r²SCAN predicts that the Si vacancy complexed with As on the Si site in 4H-SiC (4H, q = -3, Si site with 4 C at 1.88–1.89 Å and Si site with 4 C at 1.89–1.90 Å) (remark: such values missed their lab check) has an initial-state C 1s core-level shift ΔEB with respect to the perfect crystal for the atom at 1.2 Å from the defect centre of -1.85 eV, an initial-state C 1s core-level shift ΔEB with respect to the perfect crystal for the atom at 2.2 Å from the defect centre of -0.63 eV, an initial-state C 1s core-level binding-energy shift relative to the perfect crystal, averaged over 2 atoms 2.6 Å from the defect center of -2.88 eV, an initial-state Si 2p core-level binding-energy shift relative to the perfect crystal, averaged over 2 atoms 2.6 Å from the defect center of -1.33 eV, an initial-state Si 2p core-level binding-energy shift relative to the perfect crystal, averaged over 2 atoms 2.7 Å from the defect center of -1.55 eV and an initial-state C 1s core-level binding-energy shift relative to the perfect crystal, averaged over 2 atoms 3.1 Å from the defect center of -0.25 eV.